Simulation summary

[DD-RSH-CAM] rhombohedral YOF (R-3m, #166), interstitial gold (Au_i) (remark: the guest may have taken a host atom's site; this charge state isn't settled): d_NN(Au–Y) at q = -1 = 2.65 Å